When Hg2CuTi-type Mn₂CoGe (+2.4% uniaxial strain along [110]) is calculated with DFT (PBEsol) (remark: doubtful), the ρ is 8.817 g/cm³, the mean NN distance is 2.433 Å, the smallest first-neighbour distance of manganese is 2.431 Å, the maximum first-shell bond length around manganese is 2.476 Å and the mean transverse normal strain is -0.697 %.
When SrLi₂Pt (space group #63) is calculated with r2SCAN meta-GGA, the ρ is 5.435 g/cm³, the mean NN distance is 2.753 Å, the a-axis lattice constant is 4.226 Å, the b-axis lattice constant is 10.78 Å, the lattice constant c is 7.955 Å and the average distance from the Pt site to its 6 nearest neighbors is 2.652 Å.
We ran HSE06 hybrid DFT on Zn₆SSe₂Te₃ (space group #39) and found that its ρ is 5.255 g/cm³, its mean NN distance is 2.488 Å, its a-axis lattice constant is 12.50 Å, its b-axis lattice constant is 8.330 Å and its lattice constant c is 11.72 Å.
When EuTaSe4 (space group C2/c) is calculated with DFT (PBEsol), the ρ is 7.273 g/cm³, the mean NN distance is 2.593 Å, the a-axis lattice constant is 7.953 Å, the b-axis lattice constant is 14.16 Å, the lattice constant c is 6.231 Å and the β (conventional cell) is 122.4 deg.
We ran r2SCAN meta-GGA on In₄Al₃NSb₆ (space group #160) and found that its ρ is 5.111 g/cm³, its mean NN distance is 2.606 Å, its a-axis lattice constant is 4.376 Å, its lattice constant c is 75.51 Å and its average distance from the Sb site to its 4 nearest neighbors is 2.731 Å.
When Zn3MgS4 (space group Cmmm) is calculated with HSE06 hybrid DFT, the ρ is 4.350 g/cm³, the mean NN distance is 2.539 Å, the a-axis lattice constant is 7.219 Å, the b-axis lattice constant is 10.20 Å, the lattice constant c is 3.614 Å and the average distance from the Zn site to its 6 nearest neighbors is 2.546 Å.
When Cr2Br7Cl (space group Cm) is calculated with r²SCAN+rVV10, the ρ is 4.216 g/cm³, the mean NN distance is 2.444 Å, the a-axis lattice constant is 12.42 Å, the b-axis lattice constant is 7.043 Å, the lattice constant c is 8.605 Å and the β (conventional cell) is 133.0 deg.
We ran r2SCAN meta-GGA on Mn₄FePtCo₄ (space group #99) and found that its ρ is 9.674 g/cm³, its mean NN distance is 2.493 Å, its a-axis lattice constant is 2.861 Å, its lattice constant c is 14.82 Å and its average first-shell bond length around the Co site is 2.615 Å.
When BaSrAg2PSb (space group Imm2) is calculated with r2SCAN meta-GGA, the ρ is 5.941 g/cm³, the mean NN distance is 2.915 Å, the a-axis lattice constant is 4.657 Å, the b-axis lattice constant is 17.65 Å, the lattice constant c is 8.072 Å and the average distance from the P site to its 3 nearest neighbors is 2.690 Å.
When HfSe (space group #63) is calculated with r2SCAN meta-GGA, the ρ is 11.19 g/cm³, the mean NN distance is 2.722 Å, the a-axis lattice constant is 3.443 Å, the b-axis lattice constant is 5.975 Å, the lattice constant c is 7.429 Å and the average distance from the Hf site to its 8 nearest neighbors is 2.902 Å.
When GaAl₄BP₆ (space group #156) is calculated with r2SCAN meta-GGA, the ρ is 2.723 g/cm³, the mean NN distance is 2.263 Å, the a-axis lattice constant is 3.769 Å, the lattice constant c is 18.56 Å and the average first-shell bond length around the P site is 2.311 Å.
We ran r2SCAN meta-GGA on Zr₂Rh₄NiIr (space group #65) and found that its ρ is 11.75 g/cm³, its mean NN distance is 2.742 Å, its a-axis lattice constant is 7.711 Å, its b-axis lattice constant is 7.880 Å, its lattice constant c is 3.931 Å and its average distance from the Ir site to its 12 nearest neighbors is 2.771 Å.
Measurements on Cu2ZnSnS4 (I-4) find a density of 4.404 g/cm³ (single crystal). When Cu2ZnSnS4 (space group Ama2) is calculated with r2SCAN meta-GGA, the ρ is 4.564 g/cm³, the mean NN distance is 2.302 Å, the a-axis lattice constant is 7.681 Å, the b-axis lattice constant is 7.719 Å and the lattice constant c is 10.79 Å.
When ordered Cd₀.₇₅Zn₀.₂₅Te (space group #215) is calculated with DFT (PBEsol), the ρ is 5.822 g/cm³, the mean NN distance is 2.708 Å, the a-axis lattice constant is 6.386 Å and the average distance from the Te site to its 4 nearest neighbors is 2.767 Å.
When VW₃Se₈ (space group #25) is calculated with r²SCAN+D3(BJ), the ρ is 8.398 g/cm³, the mean NN distance is 2.510 Å, the a-axis lattice constant is 3.303 Å, the b-axis lattice constant is 12.90 Å, the lattice constant c is 5.730 Å and the average distance from the V site to its 6 nearest neighbors is 2.484 Å.
We ran HSE06+D3 on Al3GaGe4Se4 (space group C2/m) and found that its ρ is 4.195 g/cm³, its mean NN distance is 2.439 Å, its a-axis lattice constant is 13.41 Å, its b-axis lattice constant is 7.741 Å, its lattice constant c is 12.39 Å and its β (conventional cell) is 111.2 deg.
When Ta₆VFe (space group #47) is calculated with r2SCAN meta-GGA, the ρ is 14.94 g/cm³ and the mean NN distance is 2.746 Å.
When CuB₂GeO₆ (space group #148) is calculated with r2SCAN meta-GGA, the ρ is 4.850 g/cm³, the mean NN distance is 1.503 Å, the a-axis lattice constant is 4.583 Å, the lattice constant c is 14.33 Å and the average distance from the Cu site to its 6 nearest neighbors is 2.112 Å.
We ran r2SCAN meta-GGA on magnesium hafnate (MgHfO₃) (space group #148) and found that its ρ is 7.338 g/cm³, its mean NN distance is 2.027 Å, its a-axis lattice constant is 5.286 Å, its lattice constant c is 14.07 Å and its average distance from the Mg site to its 6 nearest neighbors is 2.130 Å.
When Ca₂Ir₄InSi₃ (space group #115) is calculated with r2SCAN meta-GGA, the ρ is 9.824 g/cm³, the mean NN distance is 2.572 Å, the a-axis lattice constant is 4.163 Å, the lattice constant c is 10.22 Å and the average distance from the In site to its 4 nearest neighbors is 2.580 Å.
We ran r2SCAN meta-GGA on AgHgCdSiS₄ (space group #82) and found that its ρ is 4.997 g/cm³, its mean NN distance is 2.334 Å, its a-axis lattice constant is 5.541 Å, its lattice constant c is 12.49 Å and its average distance from the Hg site to its 4 nearest neighbors is 2.794 Å.
When Al8N7As (space group Fmm2) is calculated with r2SCAN meta-GGA, the ρ is 3.493 g/cm³, the mean NN distance is 1.922 Å, the a-axis lattice constant is 6.422 Å, the b-axis lattice constant is 12.88 Å, the lattice constant c is 8.938 Å and the average distance from the N site to its 4 nearest neighbors is 1.923 Å.
When CuBiO₂ (space group #28) (at 10 GPa) is calculated with rev-vdW-DF2, the ρ is 9.755 g/cm³, the mean NN distance is 2.178 Å, the smallest first-neighbour distance of bismuth is 2.155 Å, the maximum first-shell bond length around bismuth is 2.279 Å and the ΔV/V is -22.21 %.
When gold(II) sulfate (AuSO₄) (space group #82) is calculated with r2SCAN meta-GGA, the ρ is 6.108 g/cm³, the mean NN distance is 1.597 Å, the a-axis lattice constant is 6.008 Å, the lattice constant c is 4.414 Å and the average distance from the Au site to its 4 nearest neighbors is 2.170 Å.
We ran r2SCAN meta-GGA on IrCo₂PtAl₄ (space group #166) and found that its ρ is 9.871 g/cm³, its mean NN distance is 2.534 Å, its a-axis lattice constant is 4.176 Å, its lattice constant c is 20.49 Å and its average distance from the Pt site to its 8 nearest neighbors is 2.574 Å.
We ran r2SCAN meta-GGA on TaCu₂ (space group #227) (+0.8% biaxial strain in the (110) plane) and found that its ρ is 12.53 g/cm³, its mean NN distance is 2.560 Å, its smallest first-neighbour distance of copper is 2.407 Å, its maximum first-shell bond length around copper is 2.448 Å and its lattice strain perpendicular to the (110) planes is -0.875 %.
Measurements on unstrained IrAl (Pm-3m) find a density of 13.709 g/cm³ (X-ray). When B2 IrAl (space group #221) (+2% uniaxial strain along [110]) is calculated with r2SCAN meta-GGA, the ρ is 13.43 g/cm³, the mean NN distance is 2.580 Å, the smallest first-neighbour distance of iridium is 2.580 Å, the maximum first-shell bond length around iridium is 2.623 Å and the mean transverse normal strain is -0.503 %.
We ran r2SCAN meta-GGA on Ru₆Ga₅P (space group #71) and found that its ρ is 10.29 g/cm³, its mean NN distance is 2.523 Å, its a-axis lattice constant is 4.194 Å, its b-axis lattice constant is 5.998 Å, its lattice constant c is 12.65 Å and its average distance from the Ga site to its 14 nearest neighbors is 2.761 Å.
We ran r2SCAN meta-GGA on Al₅N₃As₂ (space group #5) and found that its ρ is 3.792 g/cm³, its mean NN distance is 2.021 Å, its a-axis lattice constant is 10.71 Å, its b-axis lattice constant is 4.868 Å, its lattice constant c is 7.647 Å and its β (conventional cell) is 134.1 deg.
We ran r2SCAN meta-GGA on PdPt₃Ge₈ (space group #221) and found that its ρ is 9.681 g/cm³, its mean NN distance is 2.606 Å, its a-axis lattice constant is 6.021 Å and its average distance from the Ge site to its 4 nearest neighbors is 2.607 Å.
When NaCa₂AlSe₄ (space group #121) is calculated with DFT (PBEsol), the ρ is 3.251 g/cm³, the mean NN distance is 2.579 Å, the a-axis lattice constant is 7.049 Å, the lattice constant c is 9.171 Å and the average distance from the Ca site to its 4 nearest neighbors is 2.805 Å.
When WTa₂S₂Se₂Te₂ (space group #156) is calculated with r²SCAN+rVV10, the ρ is 8.269 g/cm³, the mean NN distance is 2.591 Å, the a-axis lattice constant is 3.404 Å, the lattice constant c is 40.95 Å and the average distance from the Ta site to its 6 nearest neighbors is 2.671 Å.